Computed values

Compound; Symmetry; Case; Theory; Remark; Result
famatinite Cu3SbS4; -; at the r2SCAN equilibrium geometry; r²SCAN + Boltzmann transport with a constant mean free path; "not checked against measurements; it has a gap, or nearly one, in some functional, so may be no metal"; "Δρ⊥/ρ0 (orbital, averaged over three axes, Bλ = 100 T·nm) 3.4 %; Δρ⊥/ρ0 (orbital, averaged over three axes, Bλ = 1000 T·nm) 120 %; longitudinal orbital MR ratio [ρ(B) − ρ(0)]/ρ(0) at Bℓ = 100 T nm, three-axis mean 2.4 %; longitudinal orbital MR ratio [ρ(B) − ρ(0)]/ρ(0) at Bℓ = 1000 T nm, three-axis mean 26 %"
one C atom on free-standing monolayer h-BN with a single N vacancy; -; the relaxed defect's two sides differ, and one is called the upper, where it lands from below; RPBE-D3(0) on r²SCAN+rVV10 geometries; -; total magnetic moment μ_tot (spin contribution) 1 Bohr magnetons
CH3CHC adsorbed on Si-terminated NiSi2(111); -; -; rev-vdW-DF2; this method missed its lab check; E_form using CH4 gas and H2 gas as references 3.29 eV
Ru; P63/mmc; Cr on Ru's site at the prismatic ⟨a⟩ edge dislocation, Burgers vector 1/3⟨11-20⟩, line along [0001], glide plane (1-100), one defect per 8.5 Å of line; RPBE on PBEsol geometries; the same calculation in r2SCAN missed its lab check in other metals; defect–dislocation binding energy, positive for attraction 0.45 eV
hydroxylated monoclinic ZrO2(-111) facet bearing 4.5 bridging OH groups per square nanometer; -; "reaction C2H5O* → C2H4 + O* + H* at a full inhibitor layer of ethanol (bound by EtOH + OH* → C2H5O* + H2O; 4.5 per nm²), in-plane cell area 1.33 nm²"; r²SCAN+rVV10; this method missed its lab check on layers' densities and losses; "activation energy barrier 1.68 eV; reaction energy ΔE, products in the adsorbed state 0.94 eV; reaction energy with products at infinite separation 1.34 eV; energy of desorption of the volatile product 0.40 eV"
gaseous Fe(thd)2; -; thd: 2,2,6,6-tetramethyl-3,5-heptanedionato; r²SCAN-D4//PBE0-D3(BJ); -; ΔET–Q (E_triplet − E_quintet) 42.9 kJ/mol
amorphous InGaZnO4 of low density (5.24 g/cm³); -; "Zn atom (bonded to 4 O; 3.21 Å from the defect) at interstitial H (charge -1; as H on metal; nearest metals Ga at 1.6 Å, Zn at 1.8 Å, Ga at 3.0 Å, Zn at 3.2 Å and Ga at 3.3 Å)"; r2SCAN; "such values missed their lab check; a learned potential made the glass; usually not the lowest form at this charge"; "nuclear quadrupole coupling constant C_Q of ⁶⁷Zn -10.5 MHz; EFG tensor asymmetry 0.59"
diamond cubic Si; -; Mn_Si center, charge 0, spin 3/2, about C3v symmetry, nucleus: Si with 4 Si at 2.33 to 2.36 Å, 3.96 Å from the atom with the most spin, mean of 3 alike; r²SCAN on HSE06 geometries; "may be spin-contaminated; the isotropic part lacks core polarization"; "A_iso(²⁹Si) -8.59 MHz; ²⁹Si anisotropic HFCC A_aniso (A∥ = A_iso + 2A_aniso) -1.10 MHz"
CuAu-I ordered InGaAs2; P-4m2; Be migration by the interstitial mechanism, an ordered alloy, path: the lowest for long-range travel within one plane, charge +2; r2SCAN; "a rival form or path lies close; not checked against measurements"; "migration volume (positive if pressure raises the barrier) 1.4 Å^3; slope of migration energy vs. tensile biaxial strain in the (001) plane -11 meV/%; minimum strain derivative of the migration barrier over orientations, for tensile strain under uniaxial stress along [100] of the tetragonal cell -20 meV/%; upper limit over orientations of the change in hopping barrier per unit tensile strain, uniaxially stressed along [100] of the tetragonal cell 9 meV/%"
layered hexagonal AlN, held flat, with Zr substituted on 18.8% of cation sites and 6.25% of cation sites left vacant for charge compensation; -; σ = 0, single SQS configuration, Al36Zr9N48; r2SCAN; not checked against measurements; energy above the wurtzite phase 114.2 meV per formula unit
dissociative electron capture by MoO2(NH2)2 in the gas phase giving MoO2(NH2) + NH2⁻; -; -; PBE0-D3(BJ)//ωB97X-D3(BJ); not checked against measurements; thermochemical threshold Eth(0 K) 3.19 eV
amorphous Al2O3 with 7.2 OH per nm²; -; "reaction O-H* + MoCl5 → O-MoCl4* + HCl at a full inhibitor layer of hexafluoroacetylacetone (enol) (bound by Hhfac + OH* → C5HO2F6* + H2O; 2.7 per nm²), less one molecule per cell,, 1.11 nm² cell, gas at 10 Pa"; transition-state theory on optB88-vdW//r²SCAN+rVV10; "not checked against measurements; one patch of a glass that a learned potential made; the slab has a lower form; with estimated vibrations"; "Arrhenius parameter Ea for the rate constant from the adsorbed state at 400 °C 0.65 eV; log k (base 10, k in s⁻¹) for the surface reaction from the adsorbed state at 400 °C 8.3; log10 of the reaction probability per impingement at T = 400 °C -3.9"
Mo; #229; jump of one solute Mg atom into a neighboring Mo vacancy, hop length 2.73 Å, hop vector (0.5, 0.5, 0.5) in units of the lattice vectors a, b, c; RPBE + a wind-force scattering model; "the same calculation in r2SCAN missed its lab check; the calculated sign isn't robust; its sign is often wrong in transition metals"; electron-wind coefficient K = Z*_wind ρ for current along the jump (negative for a push along the electron flow) 20 micro-ohm cm
gaseous InH2(SH); -; -; PBE0-D3(BJ); -; "dipole moment of the molecule, μ 1.61 D; energy of the highest-lying occupied molecular orbital -7.44 eV; theoretical ε_LUMO − ε_HOMO 5.72 eV; ZPE correction to the electronic energy 55.1 kJ/mol; absolute entropy at 298 K (standard state) 291 J/(mol K); harmonic ν̃ of the most intense IR band 1855 cm⁻¹"
tetragonal (P42/nmc) HfO2:Gd with Gd at a cation-site fraction of 6.25% and compensating V_O at an O-site fraction of 1.56%; -; epitaxially strained to the (001) plane of the polar phase at 0% biaxial strain, in its own lowest-energy orientation, single Hf30Gd2O63 SQS; HSE06 on r²SCAN+rVV10 geometries; "not checked against measurements; the tetragonal cell is distorted, and is tetragonal only on average; 4f levels left out"; theoretical band gap (counting any defect levels) 5.97 eV
adsorbed TiBr4 on β-Si3N4(0001) with surface densities of 6.0 nm⁻² NH2 and 6.0 nm⁻² NH; -; non-dissociative adsorption, θ = 0.67 nm⁻²; rev-vdW-DF2//r²SCAN+rVV10; not checked against measurements; adsorption energy (negative if bound) -0.68 eV
HI on clean anatase TiO2(101); -; non-dissociative adsorption, θ = 0.86 nm⁻²; r²SCAN+rVV10; "not checked against measurements; at best metastable, as a reacted form is lower in r2SCAN+rVV10"; adsorption energy (negative if bound) -0.54 eV
gas-phase dissociative ionization e⁻ + PO(OMe) → PO⁺ + OCH3 + 2 e⁻; -; -; PBE0-D3(BJ)//ωB97X-D3(BJ); not checked against measurements; thermochemical threshold Eth(0 K) 12.75 eV
[WO2(C2H4NO2)(C2H5NO2)(OH)](aq); -; "distorted octahedral, singlet, ligand bound by 1 amine N and 2 carboxyl O, protonated at amine N; ligand, in any protonation state: glycinate"; ωB97M-V/SMD//B3LYP-D4 with no outer waters; -; "highest occupied orbital eigenvalue εH -10.295 eV; LUMO energy (may be a diffuse state) 0.557 eV; solvation energy ΔE_solv in implicit solvent -358.4 kJ/mol; dipole magnitude 29.92 D"
bare Cu(100); -; ordered monolayer of the phosphonic acid C12H27O3P (R-PO(OH)2 → RPO3* + H2, R = dodecyl), 3.94 molecules per nm², 1 per cell; optB88-vdW on rev-vdW-DF2 geometries; not checked against measurements; ΔE_rxn per molecule (vs uncoated surface + gas, negative if favourable) -2.73 eV
Si0.5Ge0.5(100)(2×1) with one H per dimer atom; -; "etch step (*Ge)SiF3 + HF(g) → *GeH + SiF4(g) (HF breaking the last Si-Ge back bond; once the site has reacted with 2 HF), bonded neighbors of one Si in the initial state: F (1.58 Å), F (1.59 Å), F (1.59 Å), Ge (2.37 Å), lateral cell area 1.22 nm²"; transition-state theory on rev-vdW-DF2//r²SCAN+rVV10; "r2SCAN+rVV10 missed its lab check on barriers; one random arrangement of the alloy"; "log10 of the rate per empty site in s⁻¹ for gas-phase reactant at 1 Torr crossing the barrier at 25 °C -16.1; log10 of the rate per empty site in s⁻¹ for gas-phase reactant at 1 Torr crossing the barrier at 250 °C -8.1; log10 of the rate per empty site in s⁻¹ for gas-phase reactant at 1 Torr crossing the barrier at 600 °C -3.7; common logarithm of the elementary-step rate constant in s⁻¹ at 25 °C, referenced to the adsorbed state -9.9; common logarithm of the elementary-step rate constant in s⁻¹ at 250 °C, referenced to the adsorbed state -0.7"
electron-attachment-induced cleavage of vapor-phase CF3OCHF2 into neutral CHF2OCF2 and the atomic fluorine anion; -; parent molecule: difluoromethyl trifluoromethyl ether; B2GP-PLYP-D3(BJ)//ωB97X-D3(BJ); not checked against measurements; thermochemical threshold Eth(0 K) 1.96 eV
Ga2Au2Sr; #129; at the r2SCAN equilibrium geometry; LAK + Boltzmann transport with a constant relaxation time; "the same calculation in r2SCAN missed its lab check on Hall coefficients for a constant mean free path; the mean Hall coefficient's sign depends on the scattering that is assumed; so anisotropic that a polycrystal's value can lie far from the mean"; "low-field Hall coefficient R0 for H ∥ a at T = 295 K -0.142 ×10⁻¹⁰ m³/C; low-field ordinary Hall coefficient RH at 295 K for B ∥ c -0.386 ×10⁻¹⁰ m³/C; directional mean of the ordinary Hall coefficient for ωcτ ≪ 1 at 295 K (RH < 0 for electrons) -0.224 ×10⁻¹⁰ m³/C"
bare W(110) versus amorphous Si3N4 with 4.3 NH2 and 4.3 NH per nm²; -; "initial uptake of tetrakis(dimethylamido)hafnium after the inhibitor hexafluoroacetylacetone (enol) (100 Pa; a layer with a one-molecule gap in each cell wherever it stays), precursor at 10 Pa"; transition-state theory on rev-vdW-DF2//r²SCAN+rVV10 (no better than guessing on published processes); "this method missed its lab check on sticking probabilities; first steps on ideal surfaces, not a film's selectivity; one patch of a glass that a learned potential made; the slab has a lower form; this approach missed its lab check on selectivity; uptake on Si3N4 may be too low; uptake on W(110) may be too high"; "log10(R_W(110)/R_Si3N4) for uptake at 150 °C 3.1; log10(R_W(110)/R_Si3N4) for uptake at 250 °C 2.1; log10(R_W(110)/R_Si3N4) for uptake at 350 °C 1.4"
Al(CH3)3_ads → Al(CH3)2_ads + CH3_ads on CuAl2(001) (θ phase, Al termination, 8.2 preadsorbed Cl/nm²); -; slab cell with a surface area of 1.46 nm²; harmonic transition-state theory on RPBE//rev-vdW-DF2; "the surface itself rearranges; the layer rearranges into a higher form than its reference, and a lower one may exist; any barrier to entering the layer is left out; may be too fast, as any rise to the separated fragments isn't counted"; common logarithm of the reaction probability per surface collision from the gas phase at 300 °C, layer blocking not included -18.2
boron occupying interstitial sites at the (101) twin boundary of MnP-structured NiSi; -; solute coverage 0.99 atoms/nm²; LAK + Landauer transport; "the same calculation in r2SCAN missed its lab check on pure metals' clean boundaries; a lower structure may exist; may not be converged"; "change in specific resistance relative to the clean grain boundary -0.22 fΩ m²; resistance–area product (RA) 1.53 fΩ m²; 1 − T̄ (T̄ = mean electron transmission probability) 48.6 %; specific Landauer conductance (per unit area) 0.3176 ×10¹⁵ S/m²"
an O vacancy with added N near the interface of amorphous Al2O3 on amorphous InGa3Zn2O8; -; 0.4 Å into the amorphous Al2O3 from interface 2; r2SCAN; "one site in one model; one charge is only metastable; includes a wider rearrangement of the stack; the same calculation in HSE06 missed its lab check"; (+1/0) charge transition level above the VBM of amorphous InGa3Zn2O8 2.22 eV
amorphous SiBCN with 8 at.% H (Si28B24N54C8H10 model); -; reaction Si-C + HF → Si-F + H-C of one molecule with one Si-C bond, one representative site, d(Si–C) = 1.9 Å, attacked Si bound to 3 N + 1 C, leaving C to 2 B + 2 Si, ∠Si–C–X = 99°, 107°, 119°; PBE0-D3(BJ) on r²SCAN+rVV10 geometries; "the same calculation in r2SCAN+rVV10 missed its lab check on reaction energies; the glass is a bond-switching model; other bonds change too; this glass's gap and easiest reactions may be those of defects; the molecule splits at another bond first"; energy of the product minus that of the free molecule plus the empty glass -0.07 eV
acetylacetone (enol) adsorbed on bare hexagonal La2O3(0001); -; coverage 0.83 per nm², reacted: split into C5H7O2 (on La) and H (on O), 1 O-H bond opened; HSE06-D3//r²SCAN+rVV10; other products may be lower; ΔE_ads, reactive, from the gas phase (exothermic < 0) -2.05 eV
an O vacancy with added H near the interface of amorphous HfO2 on amorphous InGa3Zn2O8; -; 0.2 Å into the amorphous HfO2 from interface 1; r2SCAN; "one site in one model; shallow levels aren't counted; the passivant doesn't stay bonded at the defect; its depth differs with its charge"; charge state stable throughout the band gap of amorphous InGa3Zn2O8 3 e
the gas-phase reaction V(OEt)4 + NH3 → V(NH2)(OEt)3 + EtOH; -; -; ωB97M(2)//PBE0-D3(BJ); "not checked against measurements; the barrier from the reactants' complex may be much higher"; ΔH^‡ at 298 K for one step, referenced to isolated reactants 53.5 kJ/mol
a free-standing (011) film of 5 cation layers cut from polar orthorhombic (Pca21) HfO2; -; polar axis c, bare; r²SCAN on r²SCAN+rVV10 geometries; "not checked against measurements; includes the effect of the field from its faces' net charge"; "surface excess energy per unit area relative to the parent crystal, averaged over both sides 1.891 J/m²; E_rel (reference: bulk monoclinic P21/c) 938.2 meV per cation"